Compound & Method & Result \\
\hline
a (10-12) grain boundary in Ru & DFT-r2SCAN & EGB 1.002 J m⁻²; grain boundary expansion 0.0906 Å; specific GB resistivity γ 0.56 fΩ m² \\
second structural variant of the Σ9(114) Cu boundary & HSE06 (on a learned potential's structure, coarse mesh) & EGB 0.652 J m⁻² \\
a Σ5(310) grain boundary in Mo & r2SCAN (on a learned potential's structure, mesh ang: 45) & EGB 1.852 J m⁻² \\